1. ZnBeSi2N4 (Pc): AFQMC on cohesion (against r2SCAN) change in cohesive energy on going from DFT to auxiliary-field QMC 0.03 eV per atom
2. β-beryllium nitride: AFQMC on cohesion (against r2SCAN) change in cohesive energy on going from DFT to auxiliary-field QMC -0.13 eV per atom
3. PbS3 (Aea2): AFQMC on cohesion (against r2SCAN+rVV10) change in cohesive energy on going from DFT to auxiliary-field QMC -0.01 eV per atom
4. PbAl2O4 (Ama2): AFQMC on cohesion (against r2SCAN) change in cohesive energy on going from DFT to auxiliary-field QMC 0.03 eV per atom
5. SrGe(BO3)2 (R-3): AFQMC on cohesion (against r2SCAN) change in cohesive energy on going from DFT to auxiliary-field QMC -0.04 eV per atom
6. CuAlSeS (Pmm2): AFQMC on cohesion (against r2SCAN+rVV10) change in cohesive energy on going from DFT to auxiliary-field QMC -0.14 eV per atom
7. zincblende gallium arsenide: AFQMC on cohesion (against r2SCAN) change in cohesive energy on going from DFT to auxiliary-field QMC 0.08 eV per atom
8. α-quartz germanium dioxide: AFQMC on cohesion (against r2SCAN) change in cohesive energy on going from DFT to auxiliary-field QMC 0.05 eV per atom
9. CuAlSnSe4 (I-4): AFQMC on cohesion (against r2SCAN+rVV10) change in cohesive energy on going from DFT to auxiliary-field QMC -0.12 eV per atom
10. CuMg2InS4 (I-42m): AFQMC on cohesion (against r2SCAN) change in cohesive energy on going from DFT to auxiliary-field QMC 0.03 eV per atom
11. Mg3WN4 (Pmn2_1): AFQMC on cohesion (against r2SCAN) change in cohesive energy on going from DFT to auxiliary-field QMC 0.03 eV per atom
12. KMgP (P6_3/mmc): AFQMC on cohesion (against r2SCAN) change in cohesive energy on going from DFT to auxiliary-field QMC -0.03 eV per atom
13. scheelite-type calcium molybdate (I4_1/a): AFQMC on cohesion (against r2SCAN) change in cohesive energy on going from DFT to auxiliary-field QMC -0.05 eV per atom
14. Mg2BN2Br (C2/c): AFQMC on cohesion (against r2SCAN) change in cohesive energy on going from DFT to auxiliary-field QMC -0.02 eV per atom
15. Li4CdO3 (Imm2): AFQMC on cohesion (against r2SCAN) change in cohesive energy on going from DFT to auxiliary-field QMC 0.05 eV per atom
16. Tl2BaO2 (R-3m): AFQMC on cohesion (against r2SCAN) change in cohesive energy on going from DFT to auxiliary-field QMC 0.00 eV per atom